unmodified copper (100), ordered monolayer of the phosphonic acid C10H6F17O3P (R-PO(OH)2 → RPO3* + H2, R = 1H,1H,2H,2H-perfluorodecyl), 2.63 molecules/nm², 1 per cell by rev-vdW-DF2 (remark: this kind of calculation missed its lab check; such tilts were far too large) → cant angle of the chains from the surface normal 52 degrees